Computed values

crystal & space group & system & method & remark & result \\
\hline
gaseous sulfuryl chloride (SO2Cl2) & - & O atom (bonded to S; one of 2 alike), isolated molecule & r²SCAN ΔSCF on r²SCAN+rVV10 geometries & - & binding energy E$_b$ of the oxygen 1s level with respect to the vacuum level on a scale anchored to one measured peak 539.52 eV; O 1s BE shift from O with 2 bonded H neighbors in H$_2$O vapor -0.38 eV; initial-state contribution to the O 1s core-level shift relative to O bonded to 2 H in gas-phase H$_2$O 1.55 eV; final-state contribution to the O 1s core-level shift relative to O bonded to 2 H in gas-phase H$_2$O -1.93 eV \\
InGaZnO$_4$ (amorphous, quench rate = 270 K/ps) & - & O atom (bonded to 2 In and 1 Ga; 3.93 Å from the defect) at an O vacancy holding one H (charge +1; as H on metal; the missing O was bonded to 1 In and 3 Zn; nearest metals Zn at 1.9 Å, Zn at 1.9 Å, Zn at 2.3 Å, In at 2.4 Å and Ga at 3.6 Å) & r2SCAN & such values missed their lab check; a learned potential made the glass & nuclear quadrupole coupling constant C_Q of ¹⁷O 5.00 MHz; asymmetry parameter η of the electric field gradient tensor 0.43 \\
SiC & F-43m & Frank partial of interstitial type, Burgers vector 1/3⟨111⟩, line along ⟨110⟩, fault plane (111), lowest core structure found, dipole array with cores 15 Å apart & r2SCAN & not checked against measurements; the cell has little or no gap, so it may not be converged & minimum bond angle at the Si core 85 deg; maximum bond angle at the Si core 136 deg \\
amorphous In-Ga-Zn-O (In:Ga:Zn = 5:1:3) & - & Zn atom (bonded to 4 O; 2.36 Å from the defect) at interstitial H (charge -1; as a hydroxyl; nearest metals Zn at 2.4 Å, Zn at 2.4 Å, In at 2.7 Å, In at 2.7 Å and Ga at 2.7 Å) & r2SCAN & not checked against measurements; a learned potential made the glass; it may ionize in a larger cell; metals trap two of the electrons, and in HSE06 such forms are almost never as stable as charge +1; without the cell's charged background, about 0.2 eV higher per unit of positive charge; with the core hole its sign may differ & initial-state chemical shift of the Zn 1s binding energy from its mean in the defect-free film 0.20 eV; change in the atom's initial-state Zn 1s binding energy on introducing the defect 0.30 eV \\
second transition state in the aqueous cleavage of the Si-N bond of Si(OPO(OH)2)(OH)2-NHSiH3 (a cluster model of nitride in phosphoric acid) by HF with H3O⁺ & - & 3 further explicit waters, etchant at 1 mol/L, its parts already together, associative path; at this point: Si-N breaks & B3LYP-D4/C-PCM & - & Si–N distance to the leaving group 2.578 Å; magnitude of the imaginary frequency ν‡ 118 cm⁻¹ \\
near-interfacial nitrogen vacancy in the Si$_3$N$_4$/Si(001) system & - & 0.1 Å into the Si from interface 1, total charge +1, reaction: among the atoms of the N vacancy + H2, a step that breaks H-H and forms Si-H and Si-H & r²SCAN + harmonic transition-state theory & one path at one site in one model; a more direct path may be much lower; only H's modes are counted; no tunnelling; not checked against measurements & forward H/D kinetic isotope effect at 125 °C 2.1; forward H/D kinetic isotope effect at 400 °C 1.8; KIE (k$_H$/k$_D$) of the reverse reaction at 125 °C 1.6; KIE (k$_H$/k$_D$) of the reverse reaction at 400 °C 1.3 \\
B-Ta$_2$O$_5$ & C2/c, no. 15 & Mo$_{Ta}$ & r2SCAN & - & nearest-neighbor Mo-O distance (charge state 0) 1.73 Å; off-center displacement of Mo (charge state 0) 0.04 Å; nearest-neighbor Mo-O distance (charge state -1) 1.85 Å; off-center displacement of Mo (charge state -1) 0.07 Å; nearest-neighbor Mo-O distance (charge state -2) 1.95 Å; off-center displacement of Mo (charge state -2) 0.11 Å \\
gaseous SeHF & - & name: fluorohydridoselenium & ωB97M-V without VV10//ωB97X-D3(BJ) & not checked against measurements & α$_{iso}$ (static, electronic) 4.44 Å3 \\
the reaction Zn(C2H5)(acac)* → Zn(acac)* + C2H5* on Mo(110) & - & acac: acetylacetonate & RPBE//rev-vdW-DF2 & a reactant or product has no intact minimum & E$_a$ from the adsorbed reactant 0.84 eV; TS energy vs. gas-phase reactant -0.33 eV \\
inward H diffusion at Rh(110) & - & H coverage 1.6 atoms/nm², from the most stable surface site to the most stable subsurface site up to 2.15 Å deep, tunneling neglected & rev-vdW-DF2 + harmonic transition-state theory & - & base-10 logarithm of the rate constant in s⁻¹ at 200 °C 4.6; base-10 logarithm of the rate constant in s⁻¹ at 300 °C 6.0; base-10 logarithm of the rate constant in s⁻¹ at 400 °C 7.0 \\
non-crystalline Si$_2$N$_2$O & - & reaction Si-N + H2 → Si-H + H-N of one molecule with one Si-N bond, at one 1.88 Å bond picked for a low transition state and for a low product, with the attacked Si bonded to 4 N, and the leaving N to 3 Si at angles of 89° and 156° to the bond, with the molecule beside it, before it reacts & r²SCAN+rVV10 & a learned potential made the glass & Si···N separation of the attacked centre and the leaving atom 1.89 Å; Si(attacked)–H(attacking, from the molecule) distance 2.42 Å; d(H_attacking–H_transferred) 0.75 Å; interatomic distance between the departing N and the migrating H 2.25 Å \\
bare NiSi(010), in the setting Pnma, whose b is the shortest axis & - & Cl atom (bonded to Al) of intact adsorbed AlCl3, coverage 0.89 per nm² & r²SCAN+rVV10 & the thin slab distorts; the surface is metastable, as it has a lower form & chlorine–aluminum bond length 2.10 Å; height above the topmost non-hydrogen atom of the adsorbate-free surface 4.1 Å \\
ferroelectric orthorhombic HfO$_2$ & - & Si$_{O}$, site 4a, local environment Hf: 3, O: 1, mean bond length at the site 2.21 Å & HSE06 & an unsure finite-size correction; the host's gap may be too narrow & ε(2+/6+) − E$_v$ 3.47 eV; E$_c$ − ε(2+/6+) 2.61 eV \\
interstitial O$_2$ in an amorphous In–Ga–Zn oxide with atomic ratio In:Ga:Zn = 1:3:6 & - & site next to a void, relaxing at q = 0 to triplet O$_2$ with no O–metal bonds & HSE06 & a learned potential made the glass; not checked against measurements, and a related check on crystals missed; one site in one model & E$_c$ − ε(2-/0) 0.57 eV; E$_c$ − ε(-/0) 0.57 eV; E$_c$ − ε(2-/-) 0.57 eV \\
gaseous InMe2(CH2SiMe3)⁻ & - & doublet, anion of: dimethyl(trimethylsilylmethyl)indium & ωB97X-D3(BJ) & - & In partial atomic charge (Hirshfeld) 0.12 e; Hirshfeld charge on each CH3 ligand -0.34 e; Hirshfeld charge on the trimethylsilylmethyl ligand -0.44 e; Hirshfeld N$_α$ − N$_β$ for the In atom 0.73; unpaired spin population on each methyl ligand from Hirshfeld analysis 0.09; Hirshfeld spin population on the trimethylsilylmethyl ligand 0.09 \\
monoclinic (P21/c) ZrO2 with Y on 6.25% of the cation sites and F on 3.12% of the anion sites & - & stress-free, one quasi-random Zr30Y2O62F2 cell & HSE06 & not checked against measurements & average high-frequency dielectric constant ε$_∞$ 4.41 \\
zinc-blende GaAs & F-43m & O on As's site, charge -1, O relaxed off the site, no free-carrier scattering, 1e20 defects/cm³ & PBEsol (partly with r²SCAN force constants) + T-matrix and Boltzmann transport & the same calculation in r2SCAN missed its lab check on dopants that give free carriers; from a small supercell, whose images affect the defect strongly; rough, as an atom is too loosely held to be harmonic & average phonon-defect scattering rate at 0.5 THz due to the mass difference only 0.0093 ns⁻¹; average phonon-defect scattering rate at 1 THz due to the mass difference only 0.16 ns⁻¹; average phonon-defect scattering rate at 1.5 THz due to the mass difference only 1.1 ns⁻¹; average phonon-defect scattering rate at 2 THz due to the mass difference only 5.6 ns⁻¹; average phonon-defect scattering rate at 3 THz due to the mass difference only 23 ns⁻¹; average phonon-defect scattering rate at 4 THz due to the mass difference only 6.6 ns⁻¹ \\
the reaction TaCp(NH)(CO)* → TaCpN(CO)* + H* on N-terminated ε-TaN(10-11) & - & - & harmonic transition-state theory on rev-vdW-DF2 & this method missed its lab check on barriers & log10(k$_f$/s⁻¹) at 200 °C 1.8; log10(k$_f$/s⁻¹) at 300 °C 3.8; log10(k$_f$/s⁻¹) at 400 °C 5.2; log10(k$_{rev}$/s⁻¹) at 300 °C, per site at unit coverages 0.4 \\
clean (2×2)-reconstructed GaN(000$\bar{1}$) with gallium adatoms & - & reaction CH4(g) → CH3* + H* (dissociative adsorption; CH3 goes to the Ga adatom and H to the N rest atom) at an adatom and the nearest rest atom (bare Ga and bare N), 1.05 nm² supercell & transition-state theory on RPBE//r²SCAN+rVV10 & r2SCAN+rVV10 missed its lab check on barriers & log10 r (r in s⁻¹ per free site), from the gas phase at 1 Torr and 700 °C -2.7; log10 r (r in s⁻¹ per free site), from the gas phase at 1 Torr and 900 °C -1.6; log10 r (r in s⁻¹ per free site), from the gas phase at 1 Torr and 1100 °C -0.7 \\
tetragonal CuAl$_2$ & I4/mcm, no. 140 & Hf diffusing by the vacancy mechanism, replacing aluminum, with an aluminum-site vacancy as its partner & RPBE on r²SCAN geometries & the same calculation in r2SCAN missed its lab check & diffusion activation energy at constant vacancy concentration 0.60 eV \\
CH$_3$-functionalized a-SiO$_2$ with 4.1 Si-CH$_3$ sites per nm² & - & surface O atom (bonded to 2 Si, and to Zr of the adsorbate; 1.5 Å below the adsorbate-free surface's top heavy atom; one of 2 alike) beside intact adsorbed ZrCl4, coverage 0.69 × 10¹⁴ cm⁻² & r²SCAN on r²SCAN+rVV10 geometries & one small patch, and a learned potential made the glass; at best metastable, as a reacted form is lower & initial-state Bader charge of O (no core hole) -1.61 e; q$_{Bader}$(O) with the core hole (hole charge included) -0.93 e; range (max − min) of O 1s shifts over like atoms in the initial-state approximation 0.31 eV \\
NHN adsorbed on the Ru(10$\bar{1}$1) surface & - & - & rev-vdW-DF2 & - & net QTAIM charge on the adsorbate -0.83 e; ΔΦ (after minus before adsorption) at one adsorbate per 0.93 nm² -0.29 eV; highest harmonic vibrational frequency of the adsorbate 3345 cm⁻¹ \\
W native oxide (a-WO$_3$ model, OH coverage 4.1 nm⁻²) versus a-SiO$_2$ (OH coverage 4.1 nm⁻²) & - & initial uptake of bis(cyclopentadienyl)ruthenium with no inhibitor, P$_{prec}$ = 10 Pa & transition-state theory on optB88-vdW//r²SCAN+rVV10 (no better than guessing on published processes) & r2SCAN+rVV10 missed its lab check on sticking probabilities; first steps on ideal surfaces, not a film's selectivity; one patch of a glass that a learned potential made; the slab has a lower form; this approach missed its lab check on selectivity; uptake on oxidised W is rough & log10 of the uptake rate on oxidised W over that on SiO$_2$ at 150 °C 10.1; log10 of the uptake rate on oxidised W over that on SiO$_2$ at 250 °C 7.3; log10 of the uptake rate on oxidised W over that on SiO$_2$ at 350 °C 5.5 \\
one N atom replacing one O atom in amorphous In-Zn oxide (In:Zn atomic ratio 1:1) & - & O site, original bond lengths Zn–O 1.96 Å, In–O 2.09 Å, In–O 2.14 Å, Zn–O 2.22 Å & r2SCAN & a learned potential made the glass; not checked against measurements, and a related check on crystals missed; a single hole may be bound too weakly; one site in one model; includes a lasting rearrangement of the glass & E$_c$ − ε(0/+) 0.21 eV; ε(0/+) − E$_v$ 0.78 eV \\